DFT results

We ran PBEsol on HSE06 geometries on a Sn substitutional neighboring an interstitial F atom in c-silicon (charge 0, spin 1/2, about Cs symmetry, nucleus: Si with 4 Si at 2.33 to 2.36 Å, 5.44 Å from the atom with the most spin) (remark: this charge is never the stable one; probably depends on the cell's size; the isotropic part lacks core polarization) and found that its Fermi-contact hyperfine coupling a for silicon-29 is -28.7 MHz and its b(²⁹Si) (A∥ = a + 2b) is -1.12 MHz.

When O on N's site next to P on Si's site in β-Si3N4 (space group P63/m) (charge +1, spin 1/2, on the N site with 3 Si at a mean 1.73 Å, about Cs symmetry, nucleus: Si with 4 N at 1.72 to 1.78 Å, 3.07 Å from the atom with the most spin, mean of 2 alike) is calculated with HSE (remark: this charge is never the stable one; the isotropic part lacks core polarization), the Fermi-contact hyperfine coupling a for silicon-29 is -6.08 MHz and the b(²⁹Si) (A∥ = a + 2b) is -1.11 MHz.

We ran HSE on interstitial C in 4H-silicon carbide (space group P6₃mc, no. 186) (4H polytype, charge 0, spin 1, about Cs symmetry, nucleus: Si with 4 C at 1.78 to 1.88 Å, 2.56 Å from the atom with the most spin) (remark: the isotropic part lacks core polarization) and found that its Fermi-contact hyperfine coupling a for silicon-29 is -46.1 MHz and its b(²⁹Si) (A∥ = a + 2b) is -3.47 MHz.